DFT results

BaC2 (space group C2/m), on the lattice of CaC2 by WC => calculated smallest direct gap 1.104 eV